Simulation summary

When the reaction CCH2CH2C* → 2 CH2C* on Ir(111) is calculated with rev-vdW-DF2 (remark: this method missed its lab check), the forward activation barrier from the adsorbed reactant is 1.54 eV.